interstitial H near the interface of SiO2 on 4H-SiC(1-100), 1.8 Å into the amorphous SiO2 from interface 1, bonded to 1 O at charge +1, bonded to 1 O at charge -1
functional: r2SCAN meta-GGA
remark: one site in one model; shallow levels aren't counted; the H stays a proton, with its electrons on the stack's own atoms
favoured charge state with the Fermi energy at the 4H-SiC VBM: 1 e
thermodynamically stable charge state with the Fermi level at the 4H-SiC CBM: -1 e

amorphous HfO2 surface with an OH density of 6.7 nm⁻², tricarbonyl(trimethylenemethane)ruthenium adsorbed on a full inhibitor layer of acetic acid (bound by AcOH + OH* → C2H3O2* + H2O; 6.7 per nm²), 1.19 nm² cell
functional: optB88-vdW//r²SCAN+rVV10
remark: not checked against measurements; one patch of a glass that a learned potential made
adsorption energy of the intact molecule, negative when bound: -0.82 eV

isolated slab with 6 metal-atom layers built from bulk antipolar Pbca Hf0.5Zr0.5O2 in the (010) orientation, indexed on a 10.0 × 5.2 × 5.1 Å cell, Hf and Zr in alternate planes, with 2 H2O taken up on each face per 51 Å² cell
functional: r²SCAN+rVV10
remark: not checked against measurements
formation energy relative to monoclinic P21/c bulk and gas-phase H2O at 0 K: 172.0 meV per cation
bulk energy of the parent phase with respect to monoclinic P21/c bulk: 21.6 meV per cation

elementary step NH3* + * → NH2* + H* on TaSi2(10-12) with Si termination
functional: harmonic transition-state theory on optB88-vdW//rev-vdW-DF2
remark: the same calculation in rev-vdW-DF2 missed its lab check on barriers
log10(k_1/s⁻¹), forward step, T = 200 °C: 3.6
log10(k_1/s⁻¹), forward step, T = 300 °C: 5.2
log10(k_1/s⁻¹), forward step, T = 400 °C: 6.3
log10 of the reverse reaction rate per site in s⁻¹ at unit coverages and 300 °C: -1.4
log10 of the probability of reaction per surface impingement from the gas at 300 °C: -4.0

Ti impurity at the Sigma 11 (113) symmetric tilt boundary about [1-10] in fcc Ir, one solute atom per 0.86 nm²
functional: r2SCAN meta-GGA
remark: not checked against measurements
segregation energy to the free surface, referenced to a substitutional solute in bulk Ir, most favourable site on either fracture surface (negative favours segregation): -0.13 eV

β-Si3N4 (P6_3/m), (V_{Si} + Ge_{Si}) complex, charge -1, spin 1/2, about C1 symmetry, nucleus: N with 1 N at 1.48 Å, 1 Si at 1.76 Å and 1 Ge at 1.80 Å, part of the defect, 4.04 Å from the atom with the most spin
functional: DD-PBE0 on HSE06 geometries
remark: the sign means little, as η is near 1
e²Qq/h (¹⁴N): -6.86 MHz

aqueous oxidation of the Si-H bond of Si(OH)-H on an edge of a ten-atom cage cut from silicon and capped with H, as on a (100) face (a cluster model of silicon) by HO2⁻, 3 further explicit waters, etchant at 1 mol/L, multistep oxidation
functional: ωB97M-V/C-PCM//B3LYP-D4
remark: this method missed its lab check
complexation free energy at 25 °C (reactant complex minus separated reactants): -17.4 kJ/mol
G(TS1) − G(separated reactants) for Si–O formation at 25 °C: 15.3 kJ/mol
Gibbs energy of the addition intermediate at 25 °C measured from the isolated reactants: -12.9 kJ/mol
ΔG of the product complex vs. separated reactants (25 °C): -452.5 kJ/mol

first transition state in the aqueous oxidation of the Si-As bond of SiH2(OH)-AsH2 (a cluster model of arsenic-doped silicon) by peracetic acid, 3 further explicit waters, etchant at 1 mol/L, multistep oxidation; at this point: As-O forms and O-O breaks
functional: ωB97M-V/SMD//B3LYP-D4
Si(central)–As(leaving) Wiberg index: 0.93
IAO-derived charge of the silicon center: 0.97 e
q_IAO(leaving As): 0.04 e

delafossite PdCoO2 (R-3m), r2SCAN structure
functional: PBEsol + Boltzmann transport with a constant relaxation time
remark: the same calculation in r2SCAN missed its lab check on Hall coefficients for a constant mean free path; the mean Hall coefficient's sign depends on the scattering that is assumed; so anisotropic that a polycrystal's value can lie far from the mean; numerically unsure, as it hardly conducts in one direction
ordinary Hall coefficient R_0 at 295 K in a weak field parallel to a (negative for electron-like carriers): 14.0 ×10⁻¹⁰ m³/C
low-field ordinary R_H (295 K, H ∥ c): -1.89 ×10⁻¹⁰ m³/C
directional mean of the ordinary Hall coefficient for ω_cτ ≪ 1 at 295 K (R_H < 0 for electrons): 8.69 ×10⁻¹⁰ m³/C

gas-phase dissociative ionization e⁻ + Zr(MeCp)(OMe) → Zr(MeCp) + OCH3⁺ (rearranged) + 2 e⁻
functional: ωB97M-V//ωB97X-D3(BJ)
remark: not checked against measurements; a ground state's spin is unsure
thermochemical onset at 0 K: 12.36 eV

polar orthorhombic (Pca21) Hf0.5Zr0.5O2 with Sr on 3.12% of the cation sites and compensating vacancies on 1.56% of the O sites, (111) film at -2% biaxial strain, one quasi-random Zr16Hf15SrO63 cell, single domain, axis 1 the long one and 3 along the polarization as counted from fluorite
functional: r²SCAN+rVV10
remark: not checked against measurements
piezoelectric coefficient e33: -2.05 C/m2
piezoelectric coefficient e31: -1.19 C/m2
piezoelectric coefficient e32: -1.94 C/m2
piezoelectric coefficient e15: -0.15 C/m2
piezoelectric coefficient e24: 0.65 C/m2

8-formula-unit perovskite CaTiO3 cell containing 1 Ca in place of Ti and 1 vacant O site, lowest arrangement found, stress-free, space group P1, pseudocubic axes a ≤ b ≤ c
functional: DFT-LDA
remark: not checked against measurements; the cell is polar, so this may be a frozen ferroelectric's response; includes local shifts around the defects
formal-charge ionic polarization: 13.9 μC cm⁻²

Al (Fm-3m), (111) cleavage through a layer of interstitial H, 4.84 H per nm² or 1 per 3 primitive cells of the plane, neutral cell, cut between atomic planes 2.30 Å apart
functional: PBEsol on rescaled r²SCAN geometries
remark: not checked against measurements
Griffith work of fracture after relaxation (both fracture surfaces together): 1.571 J/m²

gaseous NiPr2, name: diisopropylaminyl radical
functional: binary-encounter-Bethe (BEB) theory on Hartree-Fock orbitals with an ωB97M-V threshold
maximum of the total ionization cross section σ_ion(E) for electron collisions: 17.5 Å²

polar orthorhombic (Pca21) Hf0.5Zr0.5O2 with Be on 3.12% of the cation sites and compensating vacancies on 1.56% of the O sites, (001) film at -2% biaxial strain, one quasi-random Zr16Hf15BeO63 cell, single domain, axis 1 the long one and 3 along the polarization as counted from fluorite
functional: r2SCAN meta-GGA
remark: not checked against measurements
stiffness coefficient C44: 89 GPa
stiffness coefficient C55: 85 GPa
stiffness coefficient C66: 129 GPa

reaction 1/2 [Sc(N(CH3)2)3]2(g) + 3 AlH3(N(CH3)3)(g) → Al3Sc(s) + 3 N(CH3)3(g) + 3 HCN(g) + 6 H2(g) + 3 CH4(g)
functional: rev-vdW-DF2
remark: this method missed its lab check, putting depositions too far uphill
reaction energy without zero-point or thermal corrections: 4.21 eV
Gibbs reaction energy at 200 °C, all gases at 1 bar each: -3.92 eV
Gibbs reaction energy at 300 °C, all gases at 1 bar each: -5.42 eV
Gibbs reaction energy at 400 °C, all gases at 1 bar each: -6.92 eV

a Si dangling bond (backed by two N and one O) near the interface of Si4O5N2 on Si(001), 1.9 Å into the amorphous Si4O5N2 from interface 1, total charge 0, reaction: Si• + HF → Si-F + H
functional: HISS
remark: one path at one site in one model; the bonds that change differ from those named; the released atom ends up bonded, not free; may include a change elsewhere in the stack; not checked against measurements
energy barrier from the initial state to the transition state: 1.18 eV

amorphous In-Ga-Zn oxide (In:Ga:Zn = 2:3:1), O atom (bonded to 3 In and 1 Zn; 3.36 Å from the defect) at an O vacancy (charge 0; the missing O was bonded to 1 In and 2 Ga; nearest metals In at 1.4 Å, Ga at 2.0 Å, Ga at 2.5 Å, Zn at 3.5 Å and Ga at 3.5 Å)
functional: HSE06 on r²SCAN geometries
remark: such values missed their lab check; a learned potential made the glass
electric quadrupole coupling constant C_Q of the O-17 nucleus: 1.18 MHz

GeO2 in non-crystalline form, reaction Ge-O + HF → Ge-F + H-O of one molecule with one Ge-O bond, at one 1.75 Å bond picked as typical, with the attacked Ge bonded to 4 O, and the leaving O to 2 Ge at an angle of 132° to the bond
functional: r²SCAN on r²SCAN+rVV10 geometries
remark: not checked against measurements; a learned potential made the glass
energy of the unreacted molecule adjacent to the bond vs. the isolated molecule and guest-free glass: -0.27 eV

SiH2I2 on Cu(111)
functional: rev-vdW-DF2
remark: this method missed its lab check; an adsorbate has partly split; some starts fell apart, so it may be short-lived
E_ad (negative = bound): -2.10 eV
formation energy relative to HI(g), SiH4(g) and H2(g): -3.44 eV

amorphous In2O3, In atom (bonded to 5 O; 2.85 Å from the defect) at an O vacancy holding two H (charge +2; as one H on metal and a hydroxyl; the missing O was bonded to 4 In; nearest metals In at 2.0 Å, In at 2.1 Å, In at 2.7 Å, In at 2.8 Å and In at 3.8 Å)
functional: HSE06 on r²SCAN geometries
remark: such values missed their lab check, which had only other elements; a learned potential made the glass
¹¹⁵In quadrupolar coupling constant C_Q: 290 MHz

bare Ru(0001), AlCl3 adsorbed, 1.01 nm² cell, gas at 10 Pa
functional: transition-state theory on rev-vdW-DF2//r²SCAN+rVV10
remark: this method missed its lab check on desorption
log₁₀ of the equilibrium fractional surface coverage of the undissociated molecule at 250 °C, reactions excluded: 0.0

F–H bond scission in adsorbed HF to give adatoms on oxygen-precovered Rh(111) (11.9 O atoms/nm²), 1.01 nm² cell
functional: optB88-vdW//rev-vdW-DF2
remark: the same calculation in rev-vdW-DF2 missed its lab check on clean surfaces' barriers
E_a from the adsorbed reactant: 1.16 eV
E_a,rev (from separately adsorbed products): 0.43 eV
apparent activation energy relative to the gas-phase reactant: 0.92 eV
change in transition-state energy from the clean surface, with both energies relative to the gas: 0.54 eV

gas-phase reaction CH3C(O)OH + cyclo[OSiH2OSiH2OSiH2OSiH2] → CH3C(O)OSiH2OSiH2OSiH2OSiH2OH, second reactant: a molecular model of a siloxane ring of four Si; surface modeled: silica
functional: PBE0-D3(BJ)//ωB97X-D3(BJ)
remark: not checked against measurements
enthalpy barrier at 298 K with respect to the free reactants on the singlet potential energy surface: 38.4 kJ/mol

gaseous YCp2(iPr)
functional: PBE0-D3(BJ)
shortest Y-C bond length (center to ligand): 2.368 Å
longest Y-C bond length, centre to ligand: 2.641 Å
q(Y) of the central atom, IAO: 1.20 e
net atomic charge of the central yttrium atom by Bader partitioning: 1.91 e

amorphous InGaZnO4 cooled from the melt at 270 K/ps, O atom (bonded to 2 In and 1 Ga; to 2 In and 2 Ga without the defect; 3.14 Å from the defect) at an O vacancy holding two H (charge 0; as two H on metals; the missing O was bonded to 1 In, 1 Ga and 2 Zn; nearest metals Ga at 1.9 Å, Zn at 2.1 Å, Zn at 3.1 Å, In at 3.3 Å and In at 3.4 Å)
functional: LAK on r²SCAN geometries
remark: such values missed their lab check; a learned potential made the glass; includes a lasting rearrangement of the glass
electric quadrupole coupling constant C_Q of the O-17 nucleus: 4.40 MHz

gas-phase oxidative addition of CH3CH2I to W(CO)5 to form W(C2H5)I(CO)5
functional: r²SCAN-D4//ωB97X-D3(BJ)
remark: the same calculation in ωB97M-V missed its lab check on activation energies; backside and radical paths weren't searched
enthalpy barrier at 298 K with respect to the free reactants on the singlet potential energy surface: 36.9 kJ/mol

amorphous SiO2 surface with an OH density of 4.1 nm⁻², reaction O-H* + (O)2Zr(NMe2)2* → (O)3Zr(NMe2)* + HNMe2 (later ligand exchange; following O-H* + Zr(NMe2)4 → O-Zr(NMe2)3* + HNMe2 and then O-H* + O-Zr(NMe2)3* → (O)2Zr(NMe2)2* + HNMe2; the grafted Zr is bonded to two O of the surface), 1.45 nm² cell
functional: RPBE//r²SCAN+rVV10
remark: not checked against measurements; one patch of a glass that a learned potential made
reaction energy including product desorption, at the best site found: -0.36 eV

gas-phase dissociative ionization e⁻ + IrMe(CO)3 → IrMe(CO)2 + CO⁺ + 2 e⁻
functional: r²SCAN-D4//ωB97X-D3(BJ)
remark: not checked against measurements
thermochemical onset at 0 K: 15.84 eV

the gas-phase reaction [Mg(NHMe)2]2 → 2 Mg(NHMe)2
functional: a collision-limit estimate on CCSD(T)//PBE0-D3(BJ)
remark: not checked against measurements
log10(k∞,max/s⁻¹) at 200 °C: -9.0
log10(k∞,max/s⁻¹) at 300 °C: -4.0
log10(k∞,max/s⁻¹) at 400 °C: -0.5

gaseous Pt(OH)2, name: dihydroxoplatinum
functional: B2GP-PLYP-D3(BJ)//ωB97X-D3(BJ)
remark: not checked against measurements; a ground state's spin is unsure
IP_vert: 10.07 eV
adiabatic ionization energy: 9.49 eV
vertical first electron affinity: 2.33 eV
adiabatic electron affinity (AEA): 2.57 eV

surface step SiH4* + F* → SiH3* + HF* on the (110) face of tungsten
functional: harmonic transition-state theory on RPBE//rev-vdW-DF2
remark: probably too high; only an estimate, as no saddle converged
log10 of the forward rate constant in s⁻¹ at 200 °C, per site at unit coverages: 2.2
log10 of the forward rate constant in s⁻¹ at 300 °C, per site at unit coverages: 4.4
log10 of the forward rate constant in s⁻¹ at 400 °C, per site at unit coverages: 6.0